{"formula": "TlNiO3", "sg": "P21/c", "xc": "r2SCAN+U", "me* [m0]": 0.76}
{"formula": "C20H18Br4Cl2I2N2O2", "sg": "P-1", "xc": "r2SCAN+rVV10", "me* [m0]": 7.30}
{"formula": "CmAsO3", "sg": "P21/m", "xc": "r2SCAN", "me* [m0]": 1.30}
{"formula": "FrAgPuS3", "sg": "Cmcm", "xc": "r2SCAN+rVV10", "me* [m0]": 7.60}
{"formula": "Mg2ZnAs2", "sg": "Ibam", "xc": "r2SCAN", "me* [m0]": 0.27}
{"formula": "Ba2CuO3", "sg": "Immm", "xc": "r2SCAN", "me* [m0]": 1.20}
{"formula": "C36H30Br2MnO2P2", "sg": "P1", "xc": "r2SCAN+rVV10", "me* [m0]": 14.00}
{"formula": "Ba3Cr2NpO9", "sg": "P-3m1", "xc": "r2SCAN+U", "me* [m0]": 31.00}